Calculated properties

1. free-standing ZrO<sub>2</sub> slab (parent phase: non-polar orthorhombic Pbcn, orientation: (010), cation layers: 5), Miller indices referred to a 5.0 × 5.6 × 5.2 Å cell, clean surface: one-shot HSE06 on r2SCAN+rVV10 orbitals and geometries (remark: not checked against measurements; the Pbcn crystal isn't quite a minimum; it may have no barrier to the lower form; only metastable; the k-mesh can miss a band edge) surface ionization potential on the side where the vacuum level lies higher 5.35 eV, depth of the valence band maximum below the lower of the two surface vacuum levels 5.32 eV, electron affinity (EA) at the higher-vacuum-level face 1.24 eV, electron affinity E<sub>ea</sub> of the termination with the lower vacuum energy 1.21 eV, calculated band gap E<sub>g</sub> (counting any surface states) 4.11 eV
2. slab model of the antipolar orthorhombic Pbca Hf<sub>0.5</sub>Zr<sub>0.5</sub>O<sub>2</sub> (011) surface (free-standing, 7 cation layers), orientation given in the axes of a 10.0 × 5.2 × 5.1 Å cell, Hf planes alternating with Zr planes, both faces clean: r2SCAN+rVV10 (remark: the same calculation in HSE06 missed its lab check; the k-mesh can miss a band edge) ionization energy from the bulk VBM at the surface with the higher vacuum level 6.96 eV, bulk-based ionization potential (IP) of the surface with lower E<sub>vac</sub> 6.92 eV
3. freestanding HfO<sub>2</sub> membrane with (112) faces and 8 cation layers, derived from the tetragonal P42/nmc polymorph, -1.5% biaxially strained bare slab, indexed to a 3.6 × 3.6 × 5.2 Å cell: one-shot HSE06 on r2SCAN+rVV10 orbitals and geometries (remark: not checked against measurements; it may have no barrier to the lower form; only metastable; the k-mesh can miss a band edge) energy from the valence band maximum to the vacuum level (average of both surfaces) 6.96 eV, mean electron affinity of the two faces 1.77 eV, calculated band gap E<sub>g</sub> (counting any surface states) 5.18 eV